Computed values

Q: What does PBEsol give for InGa3P4 (space group R3m) (+1.5% biaxial strain in the (0001) plane)?
A: The calculated band gap is 0.89 eV.

Task: estimate the LDA (VWN)+U result for rutile-type ZnF2.
Answer: calculated band gap 3.39 eV
When it is measured, the band gap is 7.0 eV.

Task: estimate the HSE06 result for cubic perovskite PbTiO3 (started as Pmmm) (remark: doubtful: it includes the strain energy of another functional's geometry).
Answer: energy relative to the Pm-3m structure -0.03 meV/atom

Task: estimate the PW91 result for omega-phase Ti.
Answer: density of states within about 0.4 eV of the Fermi level 1.130 states/eV per atom

Task: estimate the r2SCAN+rVV10 result for Na2OsO4 (space group P-62m).
Answer: calculated band gap 0.46 eV

Q: What does SCAN give for ordered Na0.5Li0.5Si (space group Imm2) (at 6 GPa)?
A: The calculated band gap is 0.00 eV.

Task: estimate the HSE06@PBE result for MgZnSi2N4 (space group Pc) (+5.4% shear strain between [010] and [001]).
Answer: calculated smallest direct gap 5.177 eV

Task: estimate the LDA result for Ti2NiCu (space group P21/m) (+0.75% uniaxial strain along [001]).
Answer: longest distance from Cu to its first shell of neighbours 2.630 Å and mean transverse strain -0.241 %